formula, case, functional, remark, result
"Ir(111), with a quarter layer of O in fcc hollows (2×2)", "surface Ir atom (bonded to 9 Ir, and to F of the adsorbate; 1.2 Å below the adsorbate-free surface's top heavy atom) beside intact adsorbed ClF3, coverage 0.98 per nm²", PBEsol ΔSCF on r2SCAN+rVV10 geometries, "its lab check passed, but had no case like this; partly dissociated, with a bond stretched by over 18%; at best metastable, as a reacted form is lower", binding energy E_b of the iridium 4f7/2 level with respect to the Fermi energy after calibration to one experimental line 60.61 eV; XPS chemical shift of Ir 4f7/2 from the substrate component -0.20 eV
SiHBr(a) → SiH(a) + Br(a) on the Si-terminated (112) face of the tetragonal polymorph of MoSi2, -, rev-vdW-DF2, -, "stretched Si-Br bond length in the TS geometry (bond breaking) 2.40 Å; TS imaginary mode frequency with a frozen slab (absolute value) 28 1/cm; net Bader charge of the adsorbate at the transition state -0.20 e; ZPE correction to E_a,fwd -0.01 eV"
low-density amorphous InGaZnO4 (5.24 g/cm³), "O atom (neighbours Ga at 1.78 Å (which has 4 O), Ga at 1.88 Å (5 O), Zn at 2.01 Å (4 O); 2.55 Å from the defect) at an O vacancy holding one H (charge -1; as H on metal; the missing O was bonded to 1 Ga and 2 Zn; nearest metals Zn at 1.6 Å, Ga at 1.7 Å, Zn at 2.1 Å, Zn at 2.8 Å and Zn at 3.7 Å)", HSE06 on r2SCAN geometries, "such values missed their lab check; a learned potential made the glass; it may ionize in a larger cell; metals trap two of the electrons, and in HSE06 such forms are almost never as stable as charge +1; the sign means little, as η is near 1", ¹⁷O quadrupole coupling constant (C_Q) 3.78 MHz; quadrupole asymmetry parameter η 0.91
gas-phase reaction TiCl3I → TiCl3 + I, -, ωB97M(2)//PBE0-D3(BJ), -, DH_298 (bond dissociation enthalpy) 240.3 kJ mol⁻¹